revPBE run on tetragonal Zr2TiSnO8 (zirconium titanium tin oxide) (I-4m2, tetragonal) (remark: doubtful: it includes the strain energy of another functional's geometry) finished: excess enthalpy over a mechanical mixture of I41/amd ZrSnO4 and I41/amd ZrTiO4 = 8.133 meV per atom